DFT-r2SCAN predicts that W substituting for Hg in zinc-blende HgSe in F-43m (1 in 16) (remark: doubtful: the moment doesn't fit the electron count, so bands are partly filled on this k-mesh) has a cell spin magnetic moment of 1.407 Bohr magnetons and a highest spin magnetic moment among all atomic sites of 0.923 Bohr magnetons.

DFT-r2SCAN predicts that a neutral vacant Y site (VY) in Y$_{3}$PtPd$_{2}$In$_{3}$ in P31m (simulation box of 27 atoms) has a mean radial displacement of the defect's first coordination shell (positive outward) of -0.047 angstrom and a maximum displacement of a host atom from its unrelaxed position of 0.372 angstrom.

DFT-r2SCAN predicts that Nb$_{5}$Ge(010) in Cmmm (slab thickness = 13.5 Å) has a DOS near E$_{F}$ (about ±0.2 eV) of 1.038 states/eV per atom.

DFT-r2SCAN gives a C substitutional on B (CB) in FeNiB in Pnma (on 1 of 8 sublattice sites) a substitution energy E$_{sub}$ of 1.68 eV.

DFT (LDA) gives a P substitutional on Te (PTe) (site 1 of 4) in Sn$_{5}$Te$_{7}$ in P$\bar{3}$m1 (on 1 of 21 sublattice sites) a DOS near E$_{F}$ (about ±0.4 eV) of 0.470 states/eV per atom.

DFT-r2SCAN predicts that a neutral Li vacancy in tavorite LiFeSO4F in P-1 (32-atom cell) (remark: doubtful) has a cell spin magnetic moment of 0.067 Bohr magnetons and a highest spin magnetic moment among all atomic sites of 3.709 Bohr magnetons.

HSE12s gives ordered W$_{0.625}$Mo$_{0.375}$(110) in P4/mmm (slab thickness = 6.7 Å) a work function Φ of 4.87 eV.

DFT-HSE06 predicts that ZrWCoSi$_{2}$ in I$\bar{4}$m2 has a DOS near E$_{F}$ (about ±0.4 eV) of 0.359 states/eV per atom, a spin polarisation near the Fermi level of 1.23 % and a highest spin magnetic moment among all atomic sites of 1.957 Bohr magnetons.

DFT-HSE06 predicts that Sr$_{3}$SSe$_{2}$(010) in Immm (slab thickness = 6.1 Å) has a calculated band-gap energy of 3.48 eV.

PBEsol+DMFT predicts that Ni$_{5}$Ga$_{2}$Sb(100) in I4/mmm (slab thickness = 3.7 Å) has a maximum long-time d-shell magnetic moment in the paramagnetic phase of 0.136 Bohr magnetons, a maximum instantaneous local moment of a d shell of 0.989 Bohr magnetons and a quasiparticle mass enhancement 1/Z of 1.573.

DFT-PBEsol gives a Ga substitutional on Al (GaAl) in CaZn$_{4}$Al$_{2}$ in I4/mmm (on 1 of 8 sublattice sites) a DOS near E$_{F}$ (about ±0.4 eV) of 0.390 states/eV per atom.

DFT-HSE06 gives the (10-10) surface of Rb2NaRhCl6 in P-3m1 (6.0 Å film) a mean nearest-neighbour (NN) spacing of 2.590 angstrom, a distance between the top and bottom atomic planes of the slab of 3.840 angstrom and a closest atom–atom distance of 2.357 angstrom.

WC gives Ag$_{2}$GeS$_{2}$Se in Cmc2$_{1}$ a calculated band-gap energy of 0.43 eV.

r²SCAN+D3(BJ) gives In2Ga2P3As in P3m1 a formation energy of -0.37 eV atom⁻¹.

HSE06+D3(BJ) predicts that a freestanding sheet of ordered Zr$_{0.75}$Ti$_{0.25}$Se$_{0.5}$Te$_{1.5}$ in P2/m (2L) has a work function Φ of 4.94 eV.

DFT-HSE06 predicts that a Zn substitutional on Ag (ZnAg) in Mg$_{2}$AgO$_{6}$I in R3 (on 1 of 4 sublattice sites) has a calculated energy gap between occupied and unoccupied states of 0.000 eV.